{"formula": "tantalum niobium arsenide (TaNbAs2)", "sg": "Pc", "xc": "PBEsol+DMFT", "largest lasting moment of a d shell in the paramagnet [μB]": 0.000, "largest instantaneous moment of a d shell [μB]": 1.727, "mass enhancement of the quasiparticles": 1.047}
{"formula": "Zn5NiO6", "sg": "C2/m", "xc": "PBEsol+DMFT", "largest lasting moment of a d shell in the paramagnet [μB]": 1.886, "largest instantaneous moment of a d shell [μB]": 1.915}
{"formula": "cobalt monogermanide (CoGe)", "sg": "Pnma", "case": "on the lattice of CoSi", "xc": "PBEsol+DMFT", "largest lasting moment of a d shell in the paramagnet [μB]": 0.190, "largest instantaneous moment of a d shell [μB]": 1.338, "mass enhancement of the quasiparticles": 1.443}
{"formula": "niobium diphosphide (NbP2)", "sg": "C2/m", "case": "+2.4% uniaxial strain along [010]", "xc": "PBEsol+DMFT", "largest lasting moment of a d shell in the paramagnet [μB]": 0.000, "largest instantaneous moment of a d shell [μB]": 1.697, "mass enhancement of the quasiparticles": 1.043}
{"formula": "zirconium vanadium copper nitride (ZrV2CuN)", "sg": "P4/mmm", "xc": "PBEsol+DMFT", "largest lasting moment of a d shell in the paramagnet [μB]": 0.483, "largest instantaneous moment of a d shell [μB]": 1.942, "mass enhancement of the quasiparticles": 1.498}
{"formula": "Nb3CO2", "sg": "Amm2", "xc": "PBEsol+DMFT", "largest lasting moment of a d shell in the paramagnet [μB]": 0.061, "largest instantaneous moment of a d shell [μB]": 1.640, "mass enhancement of the quasiparticles": 1.101}
{"formula": "Sc2TiIr3 intermetallic", "sg": "P2/m", "xc": "PBEsol+DMFT", "largest lasting moment of a d shell in the paramagnet [μB]": 0.092, "largest instantaneous moment of a d shell [μB]": 1.558, "mass enhancement of the quasiparticles": 1.055}
{"formula": "CsCl-type RuSi", "sg": "Pm-3m", "case": "-3.6% uniaxial strain along [111]", "xc": "PBEsol+DMFT", "largest lasting moment of a d shell in the paramagnet [μB]": 0.017, "largest instantaneous moment of a d shell [μB]": 1.394, "mass enhancement of the quasiparticles": 1.060}
{"formula": "Nb2Pt intermetallic", "sg": "I4/mcm", "case": "at 12 GPa", "xc": "PBEsol+DMFT", "largest lasting moment of a d shell in the paramagnet [μB]": 0.106, "largest instantaneous moment of a d shell [μB]": 1.740, "mass enhancement of the quasiparticles": 1.104}
{"formula": "TiNb2Si6", "sg": "C222", "xc": "PBEsol+DMFT", "largest lasting moment of a d shell in the paramagnet [μB]": 0.054, "largest instantaneous moment of a d shell [μB]": 1.713, "mass enhancement of the quasiparticles": 1.074}
{"formula": "gamma-TiAl", "sg": "P4/mmm", "xc": "PBEsol+DMFT", "largest lasting moment of a d shell in the paramagnet [μB]": 0.308, "largest instantaneous moment of a d shell [μB]": 1.661, "mass enhancement of the quasiparticles": 1.313}
{"formula": "CoAl5 intermetallic", "sg": "I4/mcm", "xc": "PBEsol+DMFT", "largest lasting moment of a d shell in the paramagnet [μB]": 0.026, "largest instantaneous moment of a d shell [μB]": 1.321, "mass enhancement of the quasiparticles": 1.062}